B20 ruthenium monosilicide was studied in r2SCAN0, of the electrons alone, at long wavelengths, where its refractive index anisotropy (Δn) equals 0.000 and its index of refraction equals 4.166.